Computed values

Calculations on [Ga(H2O)6]3+ + C2H4NO2- = [Ga(C2H4NO2)(H2O)4]2+ + 2 H2O (aqueous) (ligand, in any protonation state: glycinate) with r2SCAN-D4/SMD//B3LYP-D4 with 12 explicit outer waters (remark: the same calculation in ωB97M-V/SMD missed its lab check; the method's mean absolute error on like measurements is 1.9 log units) yield a log stability constant (log₁₀ K) at 25 °C of 8.4.
Calculations on Ta(i) in t-hafnium oxide with DD-RSH-CAM (remark: a lower state may be missing; spin-orbit coupling matters here, and is left out; less sure for a partly filled d or f shell; a charge may not be stable; this method missed its lab check) yield a (3+/2+) triple donor level above the valence band of 4.64 eV, a (3+/2+) triple donor level below the conduction band of 2.68 eV, a (2+/1+) double donor level above the valence band of 4.65 eV and a (2+/1+) double donor level below the conduction band of 2.67 eV.
Calculations on the gas-phase reaction AlMe2(NHiPr) → AlMe2 + NHiPr with ωB97M(2)//PBE0-D3(BJ) (remark: not checked against measurements) yield a bond strength as the dissociation enthalpy at T = 298 K of 436.4 kJ/mol.
With rev-vdW-DF2, we obtain for PH3(ads) on clean Ti(0001) (coverage 0.84 per nm², reacted: split into P (on Ti) and 3 × H (on Ti), 3 P-H bonds opened) (remark: the program warned about an electronic state) a length of the shortest adsorbate-to-surface P-Ti bond of 2.38 Å.
Calculations on wurtzite AlN with C and O substituting for 4.17% and 4.17% of the anions, respectively (stress-free, Al48C2N44O2 cell) with LDA (remark: not checked against measurements) yield a unit-cell edge length a of 3.096 Å and a c of 4.949 Å.
With HSE06 on r2SCAN geometries, we obtain for an In atom (with a share of the trapped electrons; neighbours O at 2.10, 2.24 and 2.25 Å; nearest metal Zn at 3.02 Å; 3.65 Å from the defect) at interstitial H (charge -1; as a hydroxyl; nearest metals Zn at 2.2 Å, Zn at 2.3 Å, In at 2.5 Å, In at 2.6 Å and In at 2.7 Å) in a-InGaZnO4 (cooling rate 270 K/ps) (remark: such values missed their lab check, which had only other elements; a learned potential made the glass; metals trap two of the electrons, and in HSE06 such forms are almost never as stable as charge +1; includes a lasting rearrangement of the glass) a ¹¹⁵In C_Q of -373 MHz and a η_Q of 0.13.
With ωB97M-V//ωB97X-D3(BJ), we obtain for gaseous Zr(MeCp)2 (name: bis(methylcyclopentadienyl)zirconium) a contribution of zirconium 4d atomic orbitals to the molecular orbital holding the excess electron in the relaxed anion of 56 %, a contribution of zirconium 5s atomic orbitals to the molecular orbital holding the excess electron in the relaxed anion of 19 %, a contribution of carbon 2p atomic orbitals to the molecular orbital holding the excess electron in the relaxed anion of 14 %, a share of the attached electron's orbital in the relaxed anion not accounted for by the isolated atoms' occupied shells of 11 % and a r_rms (added-electron orbital, anion at its optimized geometry) of 2.3 Å.
With LDA, we obtain for wurtzite Al0.75Sc0.25N with Gd on 8.33% of the cation sites (stress-free, one quasi-random Al32Sc12Gd4N48 cell) (remark: not checked against measurements) a unit-cell edge length a of 3.266 Å and a c of 4.984 Å.
With rev-vdW-DF2, we obtain for Ta(HCl)(NH)Cl3* → Ta(NH)Cl3* + HCl* on TaN(10-11) (ε phase, N-term.) (remark: a reactant or product has no intact minimum) a d(Ta–Cl) at the transition state for the bond being cleaved of 3.33 Å, a ν‡ (magnitude of the imaginary frequency, fixed slab) of 27 cm^-1, a transition-state net Bader charge of the adsorbate of -0.93 e and a zero-point energy contribution to the forward activation barrier of -0.02 eV.
With r²SCAN, we obtain for a Ga atom (bonded to 5 O at 1.86 to 2.13 Å) in a-InGaZnO (In:Ga:Zn = 2:3:1) (defect-free, quenched sample 1) (remark: such values missed their lab check; a learned potential made the glass) a nuclear quadrupole coupling constant C_Q of ⁷¹Ga of -21.2 MHz and a η_Q of 0.79.
With LDA on r2SCAN+rVV10 geometries, we obtain for a free-standing (111) slab of polar orthorhombic (Pca21) Hf0.5Zr0.5O2 with 5 cation layers (polar axis c, Hf and Zr in alternate planes, with 2 H2O taken up on each face and 1 × (H⁺ taken off on the positive face and H⁺ added on the negative face) per 45 Å² cell) (remark: not checked against measurements; sensitive to the arrangement of H) an electron potential energy in vacuum outside the positive polar surface minus that outside the negative one of -0.02 eV.
With RPBE//rev-vdW-DF2, we obtain for the reaction Ru(acac)3* → Ru(acac)2* + acac* on Ru(10-15) (acac: acetylacetonate) (remark: the barrier may be too low, as DFT didn't follow the whole path; the barrier may be far too high, as the path may not begin at the reactant's lowest pose) an E_a from the adsorbed reactant of 0.97 eV and a transition-state energy relative to the gas-phase reactant of -0.48 eV.